Calculated properties

According to PET-OMAD-S+D3(BJ) (machine-learned potential), Rb$_2$NaIrCl$_6$ (No. 164) has a mean atomic volume of 25.4 Å³/atom.
At the PBEsol+DMFT level, CaRu2Ga3 (Cmcm) shows a largest lasting magnetic moment of any d shell in the paramagnetic regime of 0.086 Bohr magnetons and a largest instantaneous d-shell moment m$_{inst}$ of 1.442 Bohr magnetons.
According to r2SCAN-L, gold at the zinc position (site 4 of 5) in MgZn$_5$S$_3$Se$_3$ (No. 8) (site fraction 1/15) (remark: doubtful: it includes the strain energy of another functional's geometry) has a substitution energy of 2.65 eV.
According to r2SCAN, molybdenum at the yttrium position in fergusonite yttrium niobate (site fraction 1/4) (remark: doubtful: differences from other cells or methods may come from unequal k-meshes, smearings or other settings) has a largest on-site spin moment of 1.899 Bohr magnetons.
According to HSE06, a neutral indium vacancy (site 2 of 2) in CaIn$_2$PbBr$_6$ (No. 146) (30-atom supercell, referenced to the pure elements) (remark: doubtful: it includes the strain energy of another functional's geometry) has a defect formation enthalpy ΔH$_f$ of 1.29 eV.
According to r2SCAN, a neutral chlorine vacancy (site 2 of 2) in Cs$_4$HCl$_2$Br (No. 10) (32-atom host supercell) has a total spin magnetic moment of the cell of 1 Bohr magnetons and a largest on-site spin moment of 0.018 Bohr magnetons.
According to HISS, a sheet of In8TeS2Se5 (Pm) (2 layers) has a computed electronic band gap of 2.15 eV.
According to r2SCAN+D3(BJ)-ATM, AuSn$_2$ (No. 15) has a D(E) averaged from about 0.4 eV below to about 0.4 eV above E$_F$ of 0.397 states/eV per atom.